First-principles data

Crystal  Symmetry  Case  Functional  Quadrupole coupling eQVzz/h of ¹¹⁵In [MHz]  Net spin on the atom (in its Voronoi cell) [electrons]
bixbyite In2O3  Ia-3  Tc on In's site, charge +1, spin 3/2, on the In site with 6 O at a mean 2.18 Å, about S6 symmetry, nucleus: In with 6 O at 2.12 to 2.27 Å, 3.35 Å from the atom with the most spin, mean of 6 alike  DD-PBE0 on HSE06 geometries  145  0.010